Task: estimate the AM05 result for orthorhombic Cs$_2$CaCl$_2$IBr (Cmcm, no. 63).
Answer: hole mass (harmonic mean over directions) 1.481 m_e

Task: estimate the BEEF-vdW result for a (10$\bar{1}$0)-oriented film of Nb$_2$Co$_3$Sn (thickness t ≈ 9 Å (ordered-cell indices), Pt substitution at the outermost Co sites).
Answer: computed band gap 0.00 eV